DFT results

1. infinite-layer CuSrO$_2$ (P4/mmm): GGA-PBEsol formation energy -1.81 eV/atom
2. NbZrSiC (P6$_3$mc): r²SCAN formation energy -0.74 eV/atom
3. Si2Te3 (P-31m): HSE06 (remark: doubtful: it includes the strain energy of another functional's geometry) formation energy 0.00 eV/atom [experiment: Si2Te3 (P-31c): formation enthalpy -18.3 kcal/mol (mass spectrometry of vapour)]
4. Hf2AgCu (P4mm): r²SCAN formation energy -0.11 eV/atom
5. InGaNAs (Pmn2$_1$): WC formation energy -0.22 eV/atom
6. BiSbS$_3$ (Pmn2$_1$): LDA (remark: doubtful: it includes the strain energy of another functional's geometry) formation energy -0.36 eV/atom
7. Al$_2$Cd$_3$MgCa$_6$ (I4mm): GGA-PBEsol formation energy -0.26 eV/atom
8. MgPtCu4 (F-43m): r²SCAN formation energy -0.21 eV/atom
9. InLuO$_2$F$_2$ (Pc): SevenNet-0 (machine-learned potential) formation energy -2.96 eV/atom
10. AgPdMg$_2$ (Fm$\bar{3}$m): r²SCAN+rVV10 formation energy -0.44 eV/atom
11. Hg$_5$S$_2$Se$_2$Te (R3m): r²SCAN+rVV10 formation energy -0.20 eV/atom
12. TaNiCo (P63/mmc): r²SCAN formation energy -0.11 eV/atom
13. BiGa$_2$SbS$_4$ (P2): GGA-PBEsol formation energy -0.45 eV/atom
14. thortveitite-type Ca2As2O7 (C2/m): r²SCAN formation energy -2.27 eV/atom
15. NaKCs$_2$OAt$_2$ (Immm): r²SCAN+rVV10 formation energy -1.51 eV/atom
16. AlIn$_2$P$_2$As (Cm): GGA-PBEsol formation energy -0.31 eV/atom
17. Ru2Ir3Ag (P4/mmm): vdW-DF2 (remark: doubtful: it includes the strain energy of another functional's geometry) formation energy 0.22 eV/atom
18. SnNa$_2$F$_6$ (P$\bar{3}$1m): RPA@r²SCAN formation energy -2.89 eV/atom
19. Zn$_2$Cd$_3$STe$_4$ (Imm2): rMS-RPBEl (remark: doubtful: it includes the strain energy of another functional's geometry) formation energy -0.45 eV/atom
20. Ni$_3$Pd$_2$CrP$_3$ (Amm2): SevenNet-l3i5 (machine-learned potential) formation energy -0.50 eV/atom
21. W2Ta (Cmmm): GGA-PBEsol formation energy -0.10 eV/atom
22. ScTi2Al4 (I4/mmm): PET-OMAD-S (machine-learned potential) formation energy -0.41 eV/atom
23. Al$_2$GaAs$_2$Sb (I$\bar{4}$m2): LDA formation energy -0.28 eV/atom
24. NaBaBO3 (C2/m): SevenNet-0 (machine-learned potential) formation energy -2.56 eV/atom